{"formula": "pristine palladium (111) substrate", "case": "surface Pd atom (bonded to 9 Pd, and to O of the adsorbate; 0.1 Å above the adsorbate-free surface's top heavy atom) beside the adsorbed product of the step MoO2Cl2 → MoO2Cl* + Cl*, coverage 0.95 per nm²", "xc": "r²SCAN+rVV10", "remark": "the product may have lower forms", "shortest Pd–Pd bond [angstrom]": 2.71, "largest bond length d(Pd–Pd) [angstrom]": 2.84, "d(Pd–O_ads) [angstrom]": 2.28}